{"compound": "Li2TaNbO6", "space_group": "R3", "system": "neutral antisite niobium on the lithium sublattice (Nb_Li) (site 1 of 2), 40-atom supercell", "method": "DFT-PBEsol", "mean outward NN displacement Δr around the defect [Å]": -0.008, "maximum host-atom displacement [Å]": 0.218}
{"compound": "In4GaAs5", "space_group": "Cm", "system": "neutral In vacancy (site 2 of 4), 30-atom cell", "method": "DFT-PBEsol", "mean outward NN displacement Δr around the defect [Å]": -0.403, "maximum host-atom displacement [Å]": 0.409}
{"compound": "Cu2GaAlS4", "space_group": "I-4", "system": "neutral missing copper atom (V_Cu) (site 2 of 2), +2.25% biaxial strain in the (001) plane, 32-atom supercell", "method": "DFT-PBE", "mean outward NN displacement Δr around the defect [Å]": -0.037, "maximum host-atom displacement [Å]": 0.074}
{"compound": "ordered W0.75Mo0.25Si2", "space_group": "P2/m", "system": "neutral missing tungsten atom (V_W) (site 1 of 2), 24-atom supercell", "method": "DFT (r2SCAN)", "mean outward NN displacement Δr around the defect [Å]": -0.053, "maximum host-atom displacement [Å]": 0.074}
{"compound": "Be2GeSiAs4", "space_group": "I-4", "system": "neutral missing silicon atom (V_Si), 40-atom supercell", "method": "DFT-PBEsol", "mean outward NN displacement Δr around the defect [Å]": -0.232, "maximum host-atom displacement [Å]": 0.236}
{"compound": "ordered Ge0.5Si2.5N4", "space_group": "I-4", "system": "neutral missing nitrogen atom (V_N) (next to 3 Si), 28-atom supercell", "method": "DFT-PBE", "mean outward NN displacement Δr around the defect [Å]": -0.046, "maximum host-atom displacement [Å]": 0.169}
{"compound": "In3Al3PAs5", "space_group": "Pmm2", "system": "neutral antisite arsenic on the indium sublattice (As_In) (site 2 of 3), 24-atom supercell", "method": "DFT-PBE", "mean outward NN displacement Δr around the defect [Å]": -0.011, "maximum host-atom displacement [Å]": 0.023}
{"compound": "Ge2Si5", "space_group": "Cm", "system": "neutral Ge vacancy (site 3 of 4), 42-atom cell", "method": "DFT-PBEsol", "mean outward NN displacement Δr around the defect [Å]": -0.579, "maximum host-atom displacement [Å]": 1.671}
{"compound": "Li3InGa", "space_group": "R3m", "system": "neutral missing lithium atom (V_Li) (next to 3 Ga, 4 In and 7 Li), 35-atom supercell", "method": "DFT-PBEsol", "mean outward NN displacement Δr around the defect [Å]": -0.104, "maximum host-atom displacement [Å]": 0.449}
{"compound": "Li6VCl8", "space_group": "Fm-3m", "system": "neutral Li vacancy, 30-atom cell", "method": "DFT (r2SCAN)", "mean outward NN displacement Δr around the defect [Å]": 0.064, "maximum host-atom displacement [Å]": 0.115}
{"compound": "W4GeSi7", "space_group": "Amm2", "system": "neutral W vacancy (next to 3 Ge and 7 Si), 36-atom cell", "method": "DFT (r2SCAN)", "mean outward NN displacement Δr around the defect [Å]": -0.037, "maximum host-atom displacement [Å]": 0.167}
{"compound": "InGaN2", "space_group": "R3m", "system": "neutral N vacancy (next to 3 Ga and 1 In), 28-atom cell", "method": "DFT-PBE", "mean outward NN displacement Δr around the defect [Å]": 0.066, "maximum host-atom displacement [Å]": 0.322}
{"compound": "Sc2AsPO8", "space_group": "I-4m2", "system": "neutral antisite arsenic on the scandium sublattice (As_Sc) (site 2 of 2), 36-atom supercell", "method": "DFT (r2SCAN)", "mean outward NN displacement Δr around the defect [Å]": 0.034, "maximum host-atom displacement [Å]": 0.175}
{"compound": "Ti4InAlC2", "space_group": "P-6m2", "system": "neutral antisite titanium on the indium sublattice (Ti_In), -1.5% biaxial strain in the (0001) plane, 32-atom supercell", "method": "DFT-PBEsol", "mean outward NN displacement Δr around the defect [Å]": -0.006, "maximum host-atom displacement [Å]": 0.025}
{"compound": "MoSSe", "space_group": "P3m1", "system": "neutral missing sulfur atom (V_S) (site 2 of 4), 36-atom supercell", "method": "PBE+D3(BJ)", "mean outward NN displacement Δr around the defect [Å]": 0.007, "maximum host-atom displacement [Å]": 0.091}
{"compound": "ordered Ge0.1Si0.9", "space_group": "R3m", "system": "neutral antisite silicon on the germanium sublattice (Si_Ge), 40-atom supercell", "method": "DFT-PBEsol", "mean outward NN displacement Δr around the defect [Å]": -0.034, "maximum host-atom displacement [Å]": 0.042}